Computed values

Formula, System, Method, Remark, E_des of the etch product [eV]
(100) face of β-ZrF4, "reaction Zr(NH2)3* + F* → Zr vacancy + ZrF(NH2)3(g) at a top Zr atom (originally bonded to 6 F), 1.54 nm² cell", r2SCAN+rVV10, not checked against measurements; a state may be metastable, 4.47
α-AlF3(01-12) at its fivefold-coordinated site, "reaction Al(C2H5)2* + F* → Al vacancy + AlF(C2H5)2(g) at a top Al atom (originally bonded to 5 F), 1.92 nm² cell", ωB97M-V//r2SCAN+rVV10, not checked against measurements, 2.87
unmodified β-Ga2O3(010) surface, "reaction GaCl3(CO)* + 3 H* (on O) → Ga vacancy holding 3 H + GaCl3(CO)(g) at a top Ga atom (originally bonded to 3 O), 1.37 nm² cell", ωB97M-V//r2SCAN+rVV10, "not checked against measurements; a state may be metastable; the surface is metastable, as it has a lower form", 2.59
bare wurtzite ZnO(10-10), "reaction Zn(acac)2* + 2 H* (on O) → Zn vacancy holding 2 H + Zn(acac)2(g) at a top Zn atom (originally bonded to 3 O), 1.34 nm² cell", r2SCAN+rVV10, not checked against measurements; a state may be metastable; crowded by its periodic images, 3.21
fluorinated α-Al2O3(0001) with 15.3 F/nm², "reaction Al(NMe2)3* → Al vacancy + Al(NMe2)3(g) at a top Al atom (originally bonded to 3 O and 3 F), 1.37 nm² cell", RPBE//r2SCAN+rVV10, not checked against measurements; the last uptake includes an O atom's return to its site, -1.10
MgCl2 surface with (10-14) orientation, "reaction Mg(CO)2* + 2 Cl* → Mg vacancy + MgCl2(CO)2(g) at a top Mg atom (originally bonded to 5 Cl), 1.56 nm² cell", ωB97M-V//r2SCAN+rVV10, not checked against measurements; a state may be metastable, 2.55
amorphous HfF4, "reaction HfBr3* + F* → Hf vacancy + HfFBr3(g) at a top Hf atom (originally bonded to 6 F), 1.39 nm² cell", ωB97M-V//r2SCAN+rVV10, not checked against measurements; a state may be metastable; one site of one small amorphous model, 2.77
(100) HfF4 with one additional HfF4 unit, "reaction Hf(acac)2* + 2 F* → HfF2(acac)2(g) at the added Hf atom (originally bonded to 6 F), 1.52 nm² cell", HSE06-D3(BJ)//r2SCAN+rVV10, not checked against measurements, 2.83